DFT results

monoclinic YGaAl2N4 in Pm, #6 was studied in BLYP, where its computed energy band gap equals 2.05 eV.
tetragonal BST50 (BaSrTi2O6) in P4mm, #99 was studied in HSEsol, where its computed energy band gap equals 3.19 eV. In the lab, Ba0.5Sr0.5TiO3 (alloy, Pm-3m) shows an optical gap of 3.05 eV (film, spin-coated at 5500 rpm on Si, annealed at 850 C, Tauc plot from reflectance).
Within vdW-DF-cx, tetragonal CaPb2Zr3O9 in P4mm, #99 (-1.5% (001) biaxial strain) is found to have a computed energy band gap of 2.55 eV.
Within DFT-HSE06, trigonal Ga4Se3S in P3m1, #156 is found to have a computed energy band gap of 1.79 eV.
tetragonal SmPd2Ga2 in I4/mmm, #139 (-2% (110) biaxial strain) was studied in DFT (LDA), where its computed energy band gap equals 0.00 eV.
Within HSE06@PBE, tetragonal Sn2GeSiO8 in I-4, #82 (+1.6% biaxial strain in (110), no Poisson relaxation) is found to have a computed energy band gap of 3.04 eV.
trigonal YScGaN3 in P3m1, #156 (-3.6% (0001) biaxial strain) was studied in DFT-HSE06, where its computed energy band gap equals 1.65 eV.
Within DFT-PBEsol, monoclinic SnGe3Te4 in Cm, #8 (+1.2% (001) biaxial strain) is found to have a computed energy band gap of 0.27 eV.
cubic AgCo4InS8 in F-43m, #216 (at 4 GPa) was studied in DFT-HSE06, where its computed energy band gap equals 1.42 eV.
Within HSE06@PBE, quartz (silica) in P3_221, #154 (-1% (0001) biaxial strain) is found to have a computed energy band gap of 7.85 eV. Experiment gives unstrained SiO2 (quartz, P3121) a band gap of 9.0 eV (approximate).
Within DFT-PBEsol, tetragonal RuCuAl2 in P4/mmm, #123 (-3% (100) biaxial strain) is found to have a computed energy band gap of 0.00 eV.
trigonal Cd2Hg3ZnTe6 in P3m1, #156 (ordering with P3m1 symmetry, 20% of pairs unlike) was studied in PBEsol+D3, where its computed energy band gap equals 0.00 eV.